{"formula": "gas-phase reaction MoOF4 + SiCl(OSiH3)3 → MoOClF3 + SiF(OSiH3)3", "case": "second reactant: a molecular model of a chloride; surface modeled: silica", "xc": "transition-state theory with Eckart tunneling on PW6B95-D3(BJ)//ωB97X-D3(BJ)", "remark": "not checked against measurements", "log10 of the rate constant in cm³ molecule⁻¹ s⁻¹ (100 °C, high-pressure limit)": -23.8, "log10 of the rate constant in cm³ molecule⁻¹ s⁻¹ (200 °C, high-pressure limit)": -22.1, "log10 of the rate constant in cm³ molecule⁻¹ s⁻¹ (300 °C, high-pressure limit)": -21.0, "log10 of the rate constant in cm³ molecule⁻¹ s⁻¹ (400 °C, high-pressure limit)": -20.2}
{"formula": "gas-phase abstraction Ir(acac)(cod) + CH3 → Ir(CH3C(O)CHC(CH2)O)(cod) + CH4", "case": "acac: acetylacetonate, cod: 1,5-cyclooctadiene", "xc": "transition-state theory with Eckart tunneling on PBE0-D3(BJ)//ωB97X-D3(BJ)", "remark": "not checked against measurements", "log10 of the rate constant in cm³ molecule⁻¹ s⁻¹ (100 °C, high-pressure limit)": -15.5, "log10 of the rate constant in cm³ molecule⁻¹ s⁻¹ (200 °C, high-pressure limit)": -15.1, "log10 of the rate constant in cm³ molecule⁻¹ s⁻¹ (300 °C, high-pressure limit)": -14.7, "log10 of the rate constant in cm³ molecule⁻¹ s⁻¹ (400 °C, high-pressure limit)": -14.4}